A neutral Pt-on-Cu antisite in PtPd4Cu4 [I4/mmm] (27-atom cell) was studied in r2SCAN, where its density of states within about 0.4 eV of the Fermi level equals 0.882 states/eV per atom.
Within MS-PBEl, TiVCrMn [F-43m] is found to have a density of states within about 0.4 eV of the Fermi level of 1.210 states/eV per atom.
Within BEEF-vdW, the Cu_Fe defect (site 2 of 5) in Fe7CoB4 [Amm2] (site fraction 1/21) is found to have a density of states within about 0.4 eV of the Fermi level of 0.737 states/eV per atom, a spin polarisation near the Fermi level of -28.74 %, a net spin moment of the cell of 42.59 μB and a largest spin moment on one atom of 2.213 μB.
Within r2SCAN, Mg4Ag6InHg [P2/m] is found to have a density of states within about 0.4 eV of the Fermi level of 0.234 states/eV per atom.
Within HSE06, the neutral V_Fe defect (site 2 of 2) in Ba2LaFe3O9 [P-3m1] (45 atoms/cell) is found to have a density of states within about 0.4 eV of the Fermi level of 0.051 states/eV per atom, a spin polarisation near the Fermi level of 99.77 %, a net spin moment of the cell of 31 μB and a largest spin moment on one atom of 3.653 μB.
Within optPBE-vdW, the Ta_Ca defect in CaPd2P2 [P2/m] (site fraction 1/6) is found to have a density of states within about 0.4 eV of the Fermi level of 0.404 states/eV per atom.
The B_N defect (next to 1 Mo and 5 W) in ZrW2MoN2 [P4mm] (dopant: B, 12.5%) was studied in HSE06, where its density of states within about 0.4 eV of the Fermi level equals 0.457 states/eV per atom.
Within r2SCAN, the Ge_In defect in LaZn2In [Pmma] (site fraction 1/8) is found to have a density of states within about 0.4 eV of the Fermi level of 0.430 states/eV per atom.
The Pb_Si defect in Sc3SiC [Pm-3m] (site fraction 1/8) was studied in PBEsol, where its density of states within about 0.4 eV of the Fermi level equals 0.420 states/eV per atom.
Y8P3S4 [C2/m] was studied in LAK, where its density of states within about 0.4 eV of the Fermi level equals 0.352 states/eV per atom.
The Nb_Al defect in C11b Cr2Al (site fraction 1/9) was studied in LDA, where its density of states within about 0.4 eV of the Fermi level equals 0.798 states/eV per atom.
Mg2BiO4 [I41/amd] was studied in r2SCAN, where its density of states within about 0.4 eV of the Fermi level equals 0.279 states/eV per atom.